Computed values

Formula, System, Theory, "Length of the F–Hf bond formed in the reaction, in the product geometry [Å]", "Length of the Nb–O bond formed in the reaction, in the product geometry [Å]"
"m-HfO2(-111), clean surface", "ligand transfer O* + NbF5 → O-NbF4* + F*, which hands F to a top Hf atom (originally bonded to 6 O), cell area 1.31 nm²", r2SCAN+rVV10, 1.92, 1.83